When Al₂CuNiPt₂ (space group R3m, no. 160) (sheared by +2.25% between the [1-100] and [11-20] axes) is calculated with r²SCAN (remark: without LO-TO splitting), the top zone-centre optical mode is 330 cm^-1.
We ran r²SCAN on zinc-blende aluminum nitride (-3% [110] uniaxial strain) and found that its strain energy per atom is 10.69 meV per atom and its stress along the uniaxial loading direction (positive for tension) is -11.18 GPa.
We ran GGA-PBEsol on AuZnSr₄ (space group P4/mmm, no. 123) and found that its volume is 36.7 Å^3/atom.
We ran r2SCAN+SOC on Rh₂Re (space group Cmcm, no. 63) and found that its volume is 13.9 Å^3/atom.
We ran rSCAN on ZnBeMgTe₃ (space group P3m1, no. 156) and found that its calculated energy band gap is 2.39 eV.
When SrLi₂Br₄ (space group C2/m, no. 12) is calculated with r²SCAN, the mean electronic dielectric constant ε_∞ is 2.706 and the orientationally averaged refractive index in the long-wavelength limit is 1.645.
We ran HISS+SOC on In₃CuLa₄ (space group Pmm2, no. 25) (under uniaxial strain of +1% in the [010] direction, other dimensions fixed) and found that its D(E) averaged from about 0.2 eV below to about 0.2 eV above E_F is 0.674 states/eV per atom.
When VTaSiC₃ (space group P3m1, no. 156) is calculated with HSE, the bulk modulus K is 223 GPa.